With r2SCAN, we obtain for Au₄Zn₂Sn₃ (C2/m, monoclinic) a C_abs/V of a small sphere in water (400–700 nm) of 10 μm²/μm³ and a C_abs/V of a small sphere in water (700–1350 nm) of 2.5 μm²/μm³.
Calculations on Tb₂Ru₃Ge₅ (Ibam, orthorhombic) with r2SCAN yield a C_abs/V of a small sphere in water (400–700 nm) of 11 μm²/μm³ and a C_abs/V of a small sphere in water (700–1350 nm) of 5.0 μm²/μm³.
Calculations on HfTaMn (I4mm, tetragonal) with r2SCAN yield a C_abs/V of a small sphere in water (400–700 nm) of 8.4 μm²/μm³ and a C_abs/V of a small sphere in water (700–1350 nm) of 4.9 μm²/μm³.
Calculations on Sc₄Rh₂Zn (R3̄m, rhombohedral) with r2SCAN yield a C_abs/V of a small sphere in water (400–700 nm) of 18 μm²/μm³ and a C_abs/V of a small sphere in water (700–1350 nm) of 6.6 μm²/μm³.
Calculations on Hf₃C₂O (C2/m, monoclinic) with r2SCAN yield a C_abs/V of a small sphere in water (400–700 nm) of 31 μm²/μm³ and a C_abs/V of a small sphere in water (700–1350 nm) of 5.6 μm²/μm³.
With r2SCAN, we obtain for Hf₄NiGe₄ (C2/m, monoclinic) a C_abs/V of a small sphere in water (400–700 nm) of 13 μm²/μm³ and a C_abs/V of a small sphere in water (700–1350 nm) of 5.1 μm²/μm³.
Calculations on Ba₂MgPd₂Al (Ibam, orthorhombic) with r2SCAN+rVV10 yield a C_abs/V of a small sphere in water (400–700 nm) of 30 μm²/μm³ and a C_abs/V of a small sphere in water (700–1350 nm) of 4.9 μm²/μm³.
Calculations on Ca₂CuAu₃Ge₄ (P4̄m2, tetragonal) with r2SCAN yield a C_abs/V of a small sphere in water (400–700 nm) of 23 μm²/μm³ and a C_abs/V of a small sphere in water (700–1350 nm) of 5.7 μm²/μm³.
With r2SCAN, we obtain for Ba2Pd3AuGa4 (P-4m2) a C_abs/V of a small sphere in water (400–700 nm) of 31 μm²/μm³ and a C_abs/V of a small sphere in water (700–1350 nm) of 4.4 μm²/μm³.
Calculations on Rh₃In₃Ga (R3̄m, rhombohedral) with r2SCAN yield a C_abs/V of a small sphere in water (400–700 nm) of 26 μm²/μm³ and a C_abs/V of a small sphere in water (700–1350 nm) of 6.3 μm²/μm³.
Calculations on BiScS₂ (P3m1, trigonal) with r2SCAN+rVV10 yield a C_abs/V of a small sphere in water (400–700 nm) of 13 μm²/μm³ and a C_abs/V of a small sphere in water (700–1350 nm) of 11 μm²/μm³.
With r2SCAN, we obtain for TbCoGa5 (P4/mmm) a C_abs/V of a small sphere in water (400–700 nm) of 9.3 μm²/μm³ and a C_abs/V of a small sphere in water (700–1350 nm) of 5.2 μm²/μm³.
With r2SCAN, we obtain for LaZn₃Ga₄ (P4/mmm, tetragonal) a C_abs/V of a small sphere in water (400–700 nm) of 10 μm²/μm³ and a C_abs/V of a small sphere in water (700–1350 nm) of 4.0 μm²/μm³.
Calculations on CrFeIr₂ (Pmmm, orthorhombic) with r2SCAN yield a C_abs/V of a small sphere in water (400–700 nm) of 7.9 μm²/μm³ and a C_abs/V of a small sphere in water (700–1350 nm) of 2.6 μm²/μm³.
With r2SCAN, we obtain for Y₂CrZnC (P4/mmm, tetragonal) a C_abs/V of a small sphere in water (400–700 nm) of 16 μm²/μm³ and a C_abs/V of a small sphere in water (700–1350 nm) of 6.0 μm²/μm³.
With r2SCAN, we obtain for Ca₂Pd₅Zn₁₂ (R3̄m, rhombohedral) a C_abs/V of a small sphere in water (400–700 nm) of 22 μm²/μm³ and a C_abs/V of a small sphere in water (700–1350 nm) of 3.0 μm²/μm³.
With r2SCAN, we obtain for Zr₂Ru₅GaSi₂ (P4/mbm, tetragonal) a C_abs/V of a small sphere in water (400–700 nm) of 9.0 μm²/μm³ and a C_abs/V of a small sphere in water (700–1350 nm) of 2.7 μm²/μm³.
With r2SCAN, we obtain for Ti₆FeZn (I4/mmm, tetragonal) a C_abs/V of a small sphere in water (400–700 nm) of 13 μm²/μm³ and a C_abs/V of a small sphere in water (700–1350 nm) of 4.6 μm²/μm³.
With r2SCAN, we obtain for SrRhPtSi2 (I-4m2) a C_abs/V of a small sphere in water (400–700 nm) of 21 μm²/μm³ and a C_abs/V of a small sphere in water (700–1350 nm) of 6.8 μm²/μm³.
With r2SCAN, we obtain for full-Heusler Ru₂TaGa a C_abs/V of a small sphere in water (400–700 nm) of 4.5 μm²/μm³ and a C_abs/V of a small sphere in water (700–1350 nm) of 1.4 μm²/μm³.
Calculations on Ba2Pd3PtGa4 (P-4m2) with r2SCAN yield a C_abs/V of a small sphere in water (400–700 nm) of 30 μm²/μm³ and a C_abs/V of a small sphere in water (700–1350 nm) of 4.5 μm²/μm³.
Calculations on CaYIn2Te4 (P2/m) with r2SCAN+rVV10 yield a C_abs/V of a small sphere in water (400–700 nm) of 6.6 μm²/μm³ and a C_abs/V of a small sphere in water (700–1350 nm) of 2.8 μm²/μm³.
With r2SCAN, we obtain for Y5Pt2Bi (I4/mcm) a C_abs/V of a small sphere in water (400–700 nm) of 19 μm²/μm³ and a C_abs/V of a small sphere in water (700–1350 nm) of 6.5 μm²/μm³.
With r2SCAN, we obtain for Ti₅MoIr₄ (P4/mmm, tetragonal) a C_abs/V of a small sphere in water (400–700 nm) of 10 μm²/μm³ and a C_abs/V of a small sphere in water (700–1350 nm) of 4.5 μm²/μm³.